Calculated properties

* PbSi5C6 (C222): r²SCAN crystallographic density Dx 5.102 g/cc, avg. NN distance rNN 1.922 Å, a-axis length 4.505 Å, b-axis lattice constant 13.47 Å, c lattice constant 4.503 Å, average Pb-site bond length (4 nearest neighbors) 2.178 Å
* MgHg4SeTe4 (R3m, #160): r²SCAN formation energy per atom -0.4 eV/atom